Simulation summary

Crystal; Symmetry; Method; Result
Sc3RhPt3; R-3; r²SCAN; "ε_2^inter(3 eV) 13; ε_2^inter(5 eV) 12"
Li4Ag4Al; I4/mmm; r²SCAN; "ε_2^inter(0.5 eV) 114; ε_2^inter(0.75 eV) 49; ε_2^inter(1 eV) 34; ε_2^inter(1.25 eV) 23; ε_2^inter(1.5 eV) 18; ε_2^inter(2 eV) 7.8"